Relaxed structures from a DFT study of these cases:
- C on O's site with added H near the interface of amorphous SiO2 on amorphous InGaZnO4
- C on O's site near the interface of amorphous SiO2 on amorphous InGaZnO4

They can include metastable forms and reference structures, such as a clean host or a free molecule. Learned potentials proposed many of the starting structures, and made any amorphous part.

A periodic cell (CGa20HIn20O149Si35Zn20, charge +7), relaxed in HSE06:
246
Lattice="11 0 0 0 11 0 0 0 26.3236" pbc="T T T"
Si 9.309 10.078 0.059
O 4.761 10.268 0.063
O 7.665 10.084 0.197
Zn 0.512 5.719 0.347
Zn 8.804 2.098 0.391
O 1.711 7.381 0.417
O 9.936 0.519 0.506
O 6.711 1.896 0.476
O 2.05 2.277 0.625
O 4.609 3.72 0.63
O 1.979 10.214 0.597
Ga 6.237 0.157 0.758
O 9.588 6.054 0.789
In 5.459 5.78 0.945
O 10.025 9.032 1.089
O 6.601 7.665 1.294
In 0.853 0.754 1.456
Ga 0.911 8.678 1.485
Zn 2.943 3.646 1.791
In 8.71 7.5 1.807
O 9.262 3.236 1.892
O 1.153 4.716 1.967
Zn 5.484 8.878 2.508
O 6.253 10.723 2.567
Ga 10.837 3.619 2.701
O 3.554 8.624 2.655
O 4.746 5.598 2.847
O 0.219 7.474 2.818
O 0.891 10.047 2.914
O 0.548 1.945 3.122
Zn 7.942 2.654 3.061
O 6.082 2.886 3.223
O 3.433 0.555 3.455
Zn 0.943 5.907 3.63
O 8.54 8.591 3.592
Ga 2.655 9.885 3.613
O 2.926 3.51 3.798
O 7.497 5.528 3.762
Zn 3.989 7.122 3.812
Ga 5.895 4.58 3.921
Zn 7.873 10.401 3.92
In 5.414 1.105 4.008
O 8.602 1.19 4.129
In 10.605 8.716 4.327
O 10.591 4.497 4.367
Zn 7.295 7.345 4.546
O 5.582 8.201 4.498
Ga 2.715 1.88 4.583
In 10.603 1.064 4.785
O 2.504 6.324 4.833
Ga 3.161 4.625 5.274
O 2.278 9.246 5.292
O 6.596 0.01 5.393
In 8.708 4.873 5.406
O 4.978 4.87 5.55
O 10.022 10.217 5.547
O 1.507 1.044 5.599
O 4.314 1.943 5.648
O 7.242 3.449 5.749
O 0.114 7.271 5.812
Zn 5.559 9.429 5.968
O 8.2 6.81 6.185
Ga 1.906 7.676 6.208
Zn 0.167 3.859 6.321
In 7.901 1.514 6.399
O 9.937 2.235 6.388
O 2.047 3.895 6.522
Ga 5.752 3.864 6.979
O 4.229 10.368 7.101
In 2.084 10.774 7.111
O 9.845 4.99 7.205
Ga 4.625 1.194 7.333
Ga 10.078 6.828 7.313
Zn 6.764 6.701 7.444
Zn 10.39 9.86 7.415
H 3.451 6.199 7.636
O 3.056 7.084 7.589
O 6.164 2.095 7.692
O 6.185 8.513 7.734
O 1.287 8.915 7.683
O 4.199 4.22 8.133
O 9.389 8.371 8.088
O 7.9 10.917 8.121
O 3.012 1.542 8.213
O 6.736 4.984 8.153
O 0.334 0.315 8.272
Ga 2.536 3.359 8.295
Zn 10.418 1.995 8.372
Ga 7.803 9.139 8.494
O 8.553 2.399 8.778
O 0.397 6.527 8.788
O 0.717 3.469 8.93
In 4.725 9.532 8.993
Ga 7.913 4.045 9.234
In 1.904 7.82 9.343
Ga 7.154 1.146 9.371
O 5.333 0.428 9.511
Ga 10.906 4.994 9.628
O 2.775 10.217 9.719
Zn 4.952 4.133 9.947
O 9.019 5.355 9.943
O 4.146 7.709 9.91
Zn 0.886 10.51 9.979
O 7.514 8.464 10.214
In 3.504 1.097 10.414
O 3.272 3.158 10.404
O 6.662 3.316 10.42
O 5.094 5.979 10.915
Ga 8.311 6.841 10.856
C 4.668 7.165 10.946
O 10.361 10.865 10.926
O 7.585 0.543 11.115
O 1.615 8.362 11.349
O 0.583 5.082 11.383
In 8.677 9.792 11.573
O 9.526 2.71 11.682
Zn 1.961 3.64 11.71
O 9.629 7.805 11.671
O 1.365 1.75 12.138
In 7.524 2.38 12.121
O 4.778 7.804 12.058
Ga 10.567 1.233 12.165
O 3.872 0.154 12.31
O 7.472 6.272 12.395
In 0.439 7 12.513
Zn 10.402 4.061 12.706
O 5.569 2.366 12.862
In 2.748 9.224 12.898
Ga 5.77 6.276 12.971
Si 4.815 0.992 13.353
O 4.41 5.113 13.392
O 9.824 10.906 13.443
O 2.29 6.816 13.511
O 7.665 9.21 13.515
Zn 8.764 7.572 13.641
O 2.115 4.073 13.665
O 10.117 5.664 13.714
O 5.961 0.005 13.89
O 1.36 10.435 13.929
O 10.654 8.366 13.983
O 10.684 2.534 14.091
Si 2.908 5.441 14.052
O 8.082 2.033 14.214
Zn 7.947 0.085 14.304
In 1.746 1.86 14.27
Ga 5.947 9.179 14.303
Si 10.865 9.916 14.319
O 3.905 1.709 14.514
O 6.079 7.299 14.583
O 4.02 9.121 14.575
In 5.044 3.486 14.737
Si 9.386 2.52 15.085
O 6.503 4.816 15.091
Si 9.713 5.47 15.284
O 8.46 6.55 15.455
O 9.111 4.021 15.577
O 3.308 5.46 15.632
Si 6.837 6.265 15.658
O 10.412 10.136 15.858
O 1.697 1.76 16.248
O 10.985 5.727 16.19
Si 3.965 9.408 16.218
O 5.526 10.011 16.266
O 9.626 1.577 16.359
O 7.886 10.738 16.417
O 2.818 10.38 16.689
Si 9.487 0.035 16.813
O 4.332 3.538 16.896
O 6.413 6.703 17.119
O 4.112 8.074 17.067
O 5.995 1.516 17.181
Si 3.377 4.904 17.154
Si 6.467 10.961 17.232
Si 2.274 0.792 17.363
O 1.893 4.628 17.67
Si 0.458 5.411 17.707
Si 4.813 2.34 17.977
Si 5.107 7.162 17.98
O 3.568 1.373 18.164
O 4.212 5.823 18.173
O 0.624 6.877 18.333
O 9.707 10.721 18.348
O 1.155 0.52 18.467
O 10.378 4.5 18.469
O 6.473 10.415 18.716
O 5.728 7.941 19.247
Si 10.76 0.587 19.264
O 10.013 2.012 19.34
O 5.321 3.034 19.322
O 2.636 8.031 19.6
Si 10.236 3.542 19.772
Si 1.198 7.304 19.768
Si 5.88 9.45 19.889
O 4.373 9.859 20.28
O 3.109 3.883 20.4
O 0.205 8.338 20.498
O 0.608 3.509 20.596
Si 4.69 3.759 20.644
O 1.423 5.977 20.64
O 9.019 4.108 20.697
O 0.031 10.955 20.702
O 5.251 5.271 20.816
Si 3.344 8.763 20.866
Si 1.773 4.476 21.074
O 6.756 9.639 21.209
Si 0.617 9.626 21.399
O 4.071 7.591 21.741
O 2.212 9.577 21.67
O 4.971 2.899 21.976
Si 5.008 6.307 22.037
Si 8.779 3.925 22.279
O 6.468 6.844 22.425
O 7.507 3.007 22.579
O 1.92 4.51 22.678
Si 6.833 10.309 22.702
O 6.131 0.757 22.829
O 10.943 9.559 22.843
O 10.159 3.351 22.888
O 8.877 7.95 22.892
O 8.428 10.545 22.941
Si 6.096 2.348 22.99
O 8.523 5.334 23.138
O 4.374 5.421 23.265
Si 7.813 6.821 23.261
Si 9.457 9.39 23.366
Si 2.945 4.9 23.837
O 6.206 9.335 23.807
Si 10.581 3.329 24.438
O 5.736 2.769 24.542
O 0.718 2.208 24.716
O 2.419 6.189 24.691
O 2.99 3.558 24.777
O 7.521 6.879 24.881
O 2.979 0.781 25.045
O 3.006 8.95 24.966
O 9.646 9.464 24.968
O 10.906 4.794 25.07
O 9.121 3.064 25.162
Si 2.231 2.225 25.308
In 8.704 5.153 25.507
Si 2.895 7.443 25.583
In 6.187 8.436 25.567
Si 3.19 10.348 25.794
Si 5.894 3.179 26.091
O 4.446 7.156 26.071
O 6.849 4.509 26.311

A periodic cell (CGa20HIn20O149Si35Zn20, charge +6, net moment 1 μB), relaxed in HSE06:
246
Lattice="11 0 0 0 11 0 0 0 26.3236" pbc="T T T"
Si 9.32 10.103 0.094
O 4.754 10.261 0.092
O 7.675 10.071 0.228
O 6.695 1.878 0.439
Zn 0.514 5.689 0.425
Zn 8.766 2.145 0.545
O 1.703 7.378 0.454
O 9.919 0.541 0.581
O 4.598 3.705 0.613
O 1.98 10.222 0.641
O 2.046 2.282 0.652
Ga 6.241 0.153 0.774
O 9.583 6.026 0.827
In 5.437 5.768 0.894
O 10.036 9.028 1.104
O 6.587 7.645 1.296
In 0.849 0.754 1.494
Ga 0.924 8.671 1.543
Zn 2.952 3.614 1.849
In 8.696 7.502 1.786
O 1.143 4.68 2.044
O 9.203 3.206 2.081
Zn 5.463 8.848 2.509
O 3.532 8.596 2.649
O 6.26 10.677 2.568
Ga 10.827 3.578 2.788
O 4.696 5.549 2.784
O 0.245 7.449 2.852
O 0.901 10.037 2.977
O 0.577 1.915 3.171
O 6.069 2.806 3.152
Zn 7.977 2.629 3.403
O 3.495 0.5 3.556
O 8.553 8.517 3.605
Zn 0.902 5.874 3.728
Ga 2.672 9.851 3.664
O 2.988 3.409 3.844
Ga 5.864 4.516 3.803
O 7.469 5.454 3.796
Zn 3.968 7.077 3.785
Zn 7.864 10.313 3.867
In 5.472 1.058 4.053
O 8.719 1.006 4.162
O 10.593 4.447 4.45
In 10.592 8.634 4.384
O 5.585 8.114 4.461
Zn 7.299 7.264 4.552
Ga 2.821 1.818 4.724
In 10.725 0.925 4.812
O 2.545 6.245 4.855
Ga 3.196 4.558 5.292
O 2.371 9.146 5.319
O 6.63 10.886 5.379
O 7.383 3.165 5.521
O 5.034 4.75 5.482
In 8.677 4.792 5.469
O 1.612 0.913 5.673
O 10.121 10.119 5.657
O 4.44 1.896 5.77
O 0.165 7.148 5.795
Zn 5.548 9.325 5.946
O 8.275 6.768 6.173
Ga 1.953 7.594 6.226
In 8.048 1.303 6.398
O 10.071 2.061 6.447
Zn 0.182 3.745 6.378
O 2.087 3.788 6.527
Ga 5.783 3.621 6.81
O 4.293 10.223 7.146
O 9.855 4.887 7.241
In 2.176 10.641 7.207
Ga 10.094 6.744 7.293
Zn 6.782 6.574 7.426
Ga 4.761 1.011 7.454
Zn 10.487 9.789 7.527
O 6.317 1.966 7.641
H 3.475 6.104 7.607
O 3.152 7.017 7.596
O 6.272 8.414 7.659
O 1.315 8.786 7.662
O 6.954 4.747 7.769
O 4.299 4.039 8.056
O 9.452 8.284 8.119
O 8.015 10.864 8.122
O 3.081 1.424 8.242
Ga 2.59 3.256 8.304
Ga 7.862 9.077 8.428
O 0.489 0.158 8.473
Zn 10.537 1.832 8.457
O 0.418 6.424 8.725
O 8.697 2.33 8.795
O 0.76 3.401 8.934
Ga 8 3.99 9.09
In 4.854 9.324 9.078
O 5.385 0.337 9.388
Ga 7.236 1.15 9.357
In 1.852 7.733 9.364
O 5.541 6.295 9.511
Ga 10.871 4.926 9.595
O 2.906 9.958 9.717
Zn 5.022 3.87 9.848
C 4.557 6.908 9.815
O 8.976 5.363 9.879
O 7.481 8.513 10.161
Zn 0.901 10.253 10.228
In 3.536 0.964 10.347
O 3.292 3.084 10.341
O 6.73 3.199 10.259
O 3.488 6.655 10.361
Ga 8.109 6.783 10.848
O 10.273 10.841 10.924
O 7.538 0.59 11.121
O 0.558 5.093 11.332
O 1.363 8.485 11.303
In 8.572 9.806 11.545
Zn 1.963 3.619 11.622
O 9.533 2.743 11.692
O 9.348 7.702 11.843
O 6.873 5.977 11.869
Ga 10.51 1.22 12.144
O 1.296 1.766 12.116
In 7.54 2.448 12.112
O 3.865 0.319 12.266
O 4.766 8.346 12.365
In 0.273 7.011 12.453
Zn 10.52 4.027 12.743
O 5.596 2.501 12.829
Ga 5.493 6.648 12.771
In 2.752 9.021 12.971
O 4.296 5.304 13.194
Si 4.8 1.136 13.307
O 7.599 9.335 13.427
O 2.154 6.913 13.477
O 9.825 10.973 13.479
O 2.041 4.158 13.555
O 10.121 5.644 13.696
Ga 5.697 9.21 13.784
O 5.877 0.087 13.874
Si 2.826 5.52 13.939
Zn 8.788 7.879 13.86
O 1.387 10.45 13.896
O 10.666 8.44 13.98
O 10.693 2.575 14.138
In 1.728 1.815 14.236
O 8.084 2.048 14.211
Si 10.881 9.998 14.319
Zn 7.823 0.118 14.371
O 3.877 1.892 14.434
O 6.115 7.37 14.427
In 4.978 3.682 14.615
O 3.968 9.282 14.687
Si 9.371 2.553 15.093
O 6.454 4.872 15.164
Si 9.677 5.495 15.249
O 8.434 6.606 15.356
O 3.315 5.474 15.506
O 9.07 4.059 15.573
Si 6.783 6.369 15.552
O 10.402 10.181 15.861
O 1.718 1.862 16.222
O 10.911 5.805 16.198
Si 3.954 9.607 16.295
O 9.62 1.629 16.381
O 5.371 10.373 16.451
O 7.867 10.799 16.474
Si 9.479 0.086 16.822
O 2.69 10.454 16.765
O 4.335 3.634 16.863
O 6.416 6.904 17.003
Si 3.394 4.997 17.075
O 4.109 8.245 17.115
Si 6.47 0.119 17.334
O 6.14 1.711 17.316
Si 2.279 0.922 17.373
O 1.905 4.755 17.601
Si 0.448 5.489 17.692
Si 5.13 7.293 17.922
Si 4.851 2.48 17.962
O 3.63 1.469 18.111
O 4.243 5.935 18.064
O 0.613 6.947 18.338
O 9.773 10.786 18.35
O 1.176 0.786 18.526
O 10.409 4.558 18.492
O 6.548 10.524 18.811
O 5.771 8.004 19.228
Si 10.765 0.703 19.278
O 5.293 3.191 19.323
O 9.939 2.087 19.387
O 2.64 8.034 19.65
Si 10.228 3.611 19.796
Si 1.175 7.361 19.782
Si 5.904 9.502 19.898
O 4.384 9.891 20.278
O 3.086 4.011 20.418
O 0.197 8.429 20.483
O 0.598 3.536 20.625
O 0.046 0.045 20.707
Si 4.667 3.867 20.653
O 9.04 4.207 20.745
O 1.319 6.033 20.675
O 5.243 5.369 20.852
Si 3.35 8.812 20.883
Si 1.733 4.543 21.097
O 6.742 9.626 21.256
Si 0.617 9.707 21.391
O 2.212 9.645 21.665
O 4.073 7.668 21.803
O 4.951 2.97 21.964
Si 4.995 6.374 22.093
Si 8.778 3.97 22.315
O 6.456 6.884 22.521
O 7.485 3.072 22.584
O 1.886 4.558 22.701
Si 6.82 10.348 22.717
O 6.123 0.805 22.774
O 10.935 9.62 22.833
O 8.88 7.995 22.946
Si 6.074 2.392 22.965
O 10.125 3.354 22.954
O 8.415 10.588 22.965
O 8.533 5.372 23.197
O 4.344 5.461 23.295
Si 7.823 6.862 23.32
Si 9.461 9.449 23.388
Si 2.918 4.921 23.858
O 6.187 9.421 23.86
O 5.706 2.779 24.522
Si 10.566 3.307 24.502
O 0.713 2.188 24.743
O 2.388 6.2 24.722
O 2.964 3.567 24.782
O 7.543 6.918 24.942
O 2.974 8.963 24.995
O 9.684 9.547 24.985
O 2.982 0.788 25.079
O 10.913 4.772 25.128
Si 2.226 2.23 25.335
O 9.128 3.04 25.262
In 8.708 5.146 25.531
Si 2.87 7.454 25.607
In 6.177 8.46 25.586
Si 3.183 10.354 25.829
Si 5.882 3.163 26.075
O 4.433 7.172 26.062
O 6.838 4.5 26.285

A periodic cell (CGa20HIn20O149Si35Zn20, charge +5), relaxed in HSE06:
246
Lattice="11 0 0 0 11 0 0 0 26.3236" pbc="T T T"
Si 9.298 10.083 0.087
O 4.755 10.27 0.079
O 7.653 10.069 0.198
O 6.694 1.867 0.429
Zn 0.524 5.656 0.447
O 1.711 7.37 0.457
O 9.902 0.521 0.568
Zn 8.759 2.135 0.553
O 2.054 2.263 0.644
O 4.597 3.695 0.607
O 1.972 10.222 0.594
Ga 6.233 0.147 0.791
O 9.598 6.005 0.833
In 5.461 5.769 0.912
O 10.007 9.003 1.088
O 6.642 7.616 1.315
In 0.838 0.741 1.482
Ga 0.878 8.654 1.511
Zn 2.963 3.578 1.868
In 8.771 7.443 1.906
O 9.209 3.187 2.086
O 1.144 4.647 2.059
O 3.607 8.574 2.639
Zn 5.543 8.809 2.557
O 6.299 10.66 2.575
Ga 10.828 3.547 2.816
O 4.713 5.517 2.786
O 0.185 7.425 2.828
O 0.914 10.029 2.891
O 6.09 2.789 3.132
O 0.574 1.879 3.182
Zn 8.001 2.617 3.434
O 3.524 0.44 3.601
Ga 2.681 9.807 3.612
Zn 0.866 5.862 3.738
O 8.61 8.488 3.684
O 3 3.323 3.843
Ga 5.897 4.498 3.807
O 7.495 5.451 3.842
Zn 3.973 7.044 3.786
Zn 7.933 10.277 3.919
In 5.504 1.042 4.049
O 8.752 0.99 4.172
In 10.773 8.653 4.441
O 10.572 4.422 4.467
O 5.606 8.072 4.48
Zn 7.346 7.261 4.647
Ga 2.848 1.756 4.78
O 2.536 6.181 4.811
In 10.754 0.912 4.856
O 2.034 8.969 5.098
Ga 3.197 4.511 5.263
O 6.645 10.866 5.383
O 7.387 3.111 5.495
O 5.033 4.702 5.459
In 8.647 4.755 5.559
O 1.65 0.802 5.705
O 10.092 10.11 5.668
O 4.482 1.867 5.78
O 0.146 7.066 5.823
Zn 5.574 9.3 5.96
Ga 1.93 7.521 6.234
O 8.268 6.719 6.273
In 8.063 1.274 6.394
Zn 0.195 3.751 6.374
O 10.078 2.064 6.463
O 2.095 3.715 6.496
Ga 5.743 3.578 6.814
O 4.248 10.168 7.128
O 9.879 4.848 7.298
Ga 10.056 6.728 7.313
Ga 4.794 0.936 7.45
In 2.172 10.694 7.406
H 3.485 6.02 7.549
Zn 6.706 6.546 7.54
O 3.141 6.926 7.522
Zn 10.511 9.77 7.526
O 6.326 1.935 7.648
O 6.326 8.424 7.593
O 6.974 4.695 7.705
O 1.381 8.774 7.667
O 4.288 4.096 8.008
O 9.479 8.289 8.143
O 8.051 10.864 8.112
O 3.142 1.47 8.237
Ga 2.618 3.284 8.312
Ga 7.871 9.07 8.386
O 0.42 0.167 8.501
Zn 10.517 1.86 8.476
O 0.406 6.431 8.736
O 8.678 2.337 8.841
O 0.779 3.402 8.947
Ga 7.953 3.99 9.105
In 4.828 9.239 9.129
Ga 7.229 1.122 9.329
O 5.398 0.261 9.352
In 1.896 7.669 9.37
O 5.545 6.297 9.483
Ga 10.846 4.922 9.569
C 4.606 7.095 9.717
O 2.832 10.121 9.704
Zn 4.992 4.206 9.848
O 8.946 5.375 9.865
O 7.495 8.528 10.136
In 3.613 1.033 10.34
O 3.324 3.152 10.324
O 6.653 3.289 10.267
O 3.545 6.65 10.261
Zn 0.919 10.27 10.275
Ga 8.092 6.802 10.823
O 10.278 10.837 10.966
O 7.516 0.618 11.11
O 0.533 5.103 11.319
O 1.387 8.477 11.302
In 8.552 9.818 11.506
Zn 1.957 3.645 11.579
O 9.52 2.759 11.692
O 9.341 7.712 11.826
O 6.891 6.021 11.908
O 1.272 1.813 12.131
In 7.515 2.502 12.062
Ga 10.496 1.242 12.154
O 3.881 0.375 12.265
In 0.263 7.027 12.432
O 4.747 8.393 12.367
Zn 10.513 4.049 12.73
Ga 5.468 6.694 12.73
O 5.602 2.531 12.856
In 2.732 9.029 12.97
O 4.294 5.342 13.192
Si 4.799 1.17 13.327
O 7.589 9.367 13.398
O 9.821 0.024 13.516
O 2.047 4.173 13.54
O 2.133 6.927 13.491
O 10.114 5.665 13.695
Zn 8.771 7.893 13.816
Ga 5.688 9.241 13.781
O 5.867 0.115 13.908
Si 2.82 5.538 13.931
O 1.381 10.466 13.889
O 10.647 8.469 13.963
In 1.722 1.88 14.227
O 8.071 2.092 14.192
O 10.684 2.632 14.155
Zn 7.828 0.158 14.331
Si 10.876 10.021 14.319
O 6.1 7.402 14.412
O 3.874 1.929 14.452
In 4.986 3.72 14.595
O 3.952 9.304 14.689
Si 9.349 2.587 15.087
O 6.437 4.909 15.201
Si 9.661 5.52 15.243
O 8.424 6.64 15.343
O 3.308 5.481 15.501
Si 6.772 6.414 15.54
O 9.046 4.09 15.585
O 10.409 10.194 15.87
O 1.704 1.881 16.217
O 10.894 5.82 16.201
Si 3.935 9.62 16.293
O 9.595 1.649 16.369
O 5.355 10.374 16.469
O 7.858 10.806 16.466
Si 9.469 0.103 16.808
O 2.673 10.469 16.766
O 4.33 3.646 16.866
O 6.41 6.965 16.99
Si 3.393 5.009 17.067
O 4.075 8.259 17.119
Si 6.465 0.125 17.329
O 6.133 1.717 17.313
Si 2.267 0.941 17.364
O 1.903 4.773 17.6
Si 0.442 5.499 17.686
Si 5.118 7.317 17.91
Si 4.844 2.487 17.954
O 3.619 1.481 18.106
O 4.249 5.947 18.053
O 0.605 6.956 18.338
O 9.76 10.806 18.341
O 1.167 0.808 18.522
O 10.412 4.565 18.497
O 6.546 10.538 18.813
O 5.753 8.02 19.224
Si 10.756 0.71 19.271
O 5.29 3.188 19.321
O 9.934 2.095 19.396
O 2.637 8.041 19.648
Si 10.229 3.618 19.8
Si 1.175 7.363 19.779
Si 5.896 9.516 19.895
O 4.375 9.904 20.282
O 3.086 4.002 20.426
O 0.194 8.426 20.484
O 0.598 3.54 20.631
O 0.042 0.042 20.695
Si 4.668 3.861 20.652
O 1.327 6.033 20.668
O 9.042 4.211 20.751
O 5.238 5.366 20.845
Si 3.349 8.816 20.883
Si 1.735 4.545 21.101
O 6.73 9.628 21.256
Si 0.612 9.708 21.387
O 2.207 9.644 21.665
O 4.075 7.669 21.797
O 4.961 2.961 21.96
Si 4.996 6.372 22.087
Si 8.78 3.961 22.32
O 6.462 6.873 22.505
O 7.493 3.052 22.578
O 1.885 4.572 22.703
Si 6.814 10.335 22.726
O 6.116 0.792 22.793
O 10.928 9.623 22.827
O 8.881 7.984 22.933
Si 6.078 2.383 22.97
O 10.127 3.347 22.959
O 8.41 10.579 22.956
O 8.531 5.362 23.195
O 4.347 5.456 23.285
Si 7.822 6.854 23.317
Si 9.455 9.439 23.383
Si 2.924 4.918 23.862
O 6.2 9.389 23.862
O 5.711 2.787 24.518
Si 10.57 3.304 24.509
O 0.715 2.182 24.741
O 2.41 6.192 24.736
O 2.968 3.555 24.77
O 7.546 6.907 24.934
O 2.992 0.784 25.049
O 2.994 8.948 24.984
O 9.673 9.533 24.977
O 10.924 4.769 25.126
Si 2.232 2.218 25.329
O 9.134 3.04 25.271
In 8.711 5.147 25.544
Si 2.891 7.449 25.62
In 6.212 8.46 25.619
Si 3.189 10.351 25.81
Si 5.883 3.158 26.078
O 4.453 7.17 26.077
O 6.843 4.491 26.289

A periodic cell (CGa20HIn20O149Si35Zn20, charge +4, net moment 1 μB), relaxed in HSE06:
246
Lattice="11 0 0 0 11 0 0 0 26.3236" pbc="T T T"
O 6.918 4.537 0.024
Si 9.33 10.088 0.033
O 7.644 10.004 0.219
O 4.626 10.321 0.216
O 9.856 0.54 0.31
Zn 8.893 2.101 0.317
O 6.732 1.907 0.434
Zn 0.519 5.826 0.364
O 4.66 3.787 0.533
O 1.614 7.497 0.521
O 2.057 2.498 0.608
Ga 6.241 0.161 0.656
O 1.998 10.394 0.769
In 5.458 5.813 0.896
O 9.643 6.03 0.936
O 6.765 7.426 1.083
O 10.065 9.085 1.103
Zn 2.988 3.897 1.758
In 8.758 7.604 1.793
Ga 0.907 8.844 1.78
O 9.153 3.237 1.883
In 1.8 1.05 2.071
O 1.075 4.791 2.067
Zn 4.449 9.539 2.477
O 5.971 10.907 2.45
O 4.25 5.503 2.604
Ga 10.681 3.705 2.702
O 2.607 8.567 2.837
Zn 7.789 2.598 2.974
O 10.894 7.628 3.096
O 0.636 10.406 3.062
O 3.138 2.583 3.223
O 5.969 2.965 3.181
O 3.406 0.005 3.333
O 0.523 2.203 3.379
O 8.149 8.693 3.468
Zn 0.753 5.998 3.625
Zn 3.605 7.081 3.598
Zn 7.447 10.461 3.65
Ga 5.433 4.608 3.741
O 6.936 5.657 3.712
In 4.939 1.319 3.852
O 8.49 1.081 3.991
O 5.057 8.365 4.144
Ga 2.114 9.95 4.111
O 10.225 4.656 4.323
Zn 6.79 7.513 4.36
In 10.516 0.722 4.493
O 2.313 6.2 4.827
In 9.832 8.263 4.776
Ga 2.309 2.33 4.859
O 6.249 0.143 5.191
In 8.324 5.098 5.212
O 1.574 0.679 5.313
O 4.688 4.785 5.452
O 7.211 3.38 5.648
O 4.076 2.102 5.679
O 8.319 7.098 5.668
O 1.958 9.114 5.704
O 9.941 10.083 5.652
Zn 5.24 9.513 5.754
O 1.652 3.678 5.965
In 7.823 1.396 6.098
Zn 10.7 3.754 6.084
O 9.935 1.971 6.206
Ga 2.993 4.936 6.234
O 0.022 7.113 6.189
Ga 1.813 7.406 6.194
Ga 5.611 3.628 6.595
O 3.978 10.338 7.017
O 5.948 8.219 7.096
In 1.652 10.651 7.147
Ga 4.301 1.132 7.261
O 9.232 4.907 7.264
O 3.015 6.531 7.321
O 5.877 2.014 7.581
Ga 9.884 6.674 7.571
Zn 9.7 10.033 7.56
Zn 5.061 6.638 7.742
O 7.699 10.648 7.72
O 3.632 3.967 7.858
O 6.212 4.969 7.855
O 9.099 8.246 8.139
Ga 7.352 8.793 8.051
O 2.673 1.277 8.176
Zn 10.213 1.83 8.237
O 0.042 0.089 8.365
O 8.3 2.284 8.364
Ga 7.818 4.107 8.606
O 1.934 8.972 8.607
Ga 2.263 2.981 8.66
Ga 6.942 0.911 8.941
O 0.463 3.306 8.855
O 0.196 6.299 8.891
In 3.931 9.663 9.024
O 5.123 0.363 9.391
Zn 4.891 3.879 9.396
In 2.146 6.998 9.512
O 4.434 7.649 9.49
Ga 10.735 4.766 9.772
O 7.08 8.665 9.918
O 6.608 3.569 10.035
O 8.877 4.916 9.983
Zn 1.026 9.758 10.204
O 3.238 3.07 10.337
O 7.721 0.507 10.562
Ga 5.673 7.977 10.796
O 2.907 10.368 10.812
In 3.895 1.167 10.999
O 10.424 10.342 11.006
In 8.508 9.616 11.143
O 1.633 8.088 11.414
In 7.572 2.402 11.468
O 0.477 4.852 11.464
O 9.643 2.375 11.575
Ga 8.125 5.576 11.578
O 5.971 6.204 11.61
Zn 1.894 3.52 11.746
O 8.835 7.182 11.848
Ga 10.645 0.904 11.985
H 3.992 6.508 11.977
O 1.331 1.642 12.084
O 5.633 1.824 12.081
O 4.964 8.822 12.21
C 4.898 5.971 12.271
O 7.834 4.187 12.71
In 0.549 6.785 12.658
Zn 10.224 3.779 12.778
In 2.944 9.416 12.788
O 7.768 9.489 13.056
O 3.679 0.741 13.208
O 4.797 5.188 13.226
O 2.413 6.36 13.454
O 10.002 0.048 13.569
Si 5.179 1.303 13.579
O 2.625 3.701 13.556
Zn 8.686 7.842 13.701
O 10.611 8.371 13.746
O 10.247 5.501 13.756
Ga 5.917 9.186 13.794
O 1.438 10.318 13.938
O 6.099 0.052 14.014
Si 3.162 5.115 14.086
Zn 8.057 0.118 14.208
In 1.905 1.653 14.161
O 10.926 2.662 14.268
Si 10.92 9.87 14.276
O 8.29 2.047 14.485
O 6.764 7.684 14.527
O 5.266 2.515 14.587
In 6.916 3.65 14.631
O 4.152 9.133 14.633
Si 9.675 2.488 15.259
Si 9.904 5.453 15.342
O 3.595 5.342 15.585
O 6.505 5.266 15.645
O 8.793 6.63 15.575
O 9.203 4.014 15.702
Si 7.137 6.703 15.775
O 10.421 9.928 15.824
O 2.238 1.825 16.101
O 0.256 5.635 16.152
Si 4.126 9.511 16.238
O 9.979 1.458 16.439
O 5.492 10.351 16.467
O 8.014 10.757 16.522
O 2.833 10.346 16.667
Si 9.627 10.916 16.83
O 4.492 3.528 17.159
Si 3.735 4.932 17.156
O 6.759 7.355 17.179
O 4.265 8.207 17.151
Si 2.555 0.829 17.304
Si 6.61 0.049 17.372
O 6.36 1.647 17.471
O 2.224 4.892 17.734
Si 0.722 5.477 17.699
Si 5.351 7.359 17.997
Si 5.025 2.357 18.109
O 4.652 5.912 18.057
O 3.868 1.24 18.175
O 1.334 0.76 18.34
O 0.644 6.975 18.294
O 10.676 4.491 18.433
O 9.985 10.638 18.351
O 6.646 10.418 18.845
Si 10.98 0.641 19.181
O 10.157 2.023 19.271
O 5.792 7.987 19.42
O 5.417 2.985 19.54
O 2.648 8.105 19.615
Si 10.399 3.543 19.721
Si 1.201 7.393 19.744
Si 5.947 9.513 19.991
O 4.418 9.915 20.343
O 3.171 4.03 20.441
O 0.225 8.424 20.509
O 0.296 0.057 20.632
O 9.113 4.077 20.558
O 1.371 6.031 20.577
O 0.703 3.52 20.655
Si 4.733 3.814 20.738
O 5.344 5.305 20.93
Si 3.38 8.805 20.885
Si 1.81 4.579 21.091
Si 0.675 9.704 21.41
O 6.763 9.682 21.353
O 2.252 9.573 21.743
O 4.057 7.61 21.756
O 4.908 2.98 22.104
Si 8.806 3.955 22.138
Si 5.038 6.379 22.099
O 7.516 3.046 22.432
O 6.46 7.001 22.489
O 1.942 4.72 22.69
O 10.156 3.413 22.842
O 8.554 5.405 22.845
O 8.907 8.033 22.764
O 10.912 9.727 22.812
Si 6.813 10.373 22.825
O 6.128 0.829 22.86
Si 6.132 2.421 22.982
Si 7.902 6.848 23.143
O 8.402 10.607 23.092
O 4.396 5.547 23.362
Si 9.459 9.43 23.381
Si 2.954 5.013 23.891
O 6.13 9.473 23.966
Si 10.561 3.442 24.399
O 5.854 2.869 24.522
O 0.708 2.339 24.67
O 2.993 3.621 24.737
O 2.411 6.251 24.818
O 7.686 6.854 24.77
O 10.887 4.912 25.046
O 9.607 9.309 24.979
O 2.927 0.862 25.086
O 9.106 3.187 25.126
O 2.853 9.046 25.054
Si 2.193 2.321 25.312
In 8.742 5.23 25.619
In 6.344 8.359 25.586
Si 2.816 7.548 25.707
Si 3.091 10.439 25.87
Si 5.973 3.224 26.077
O 4.376 7.304 26.193
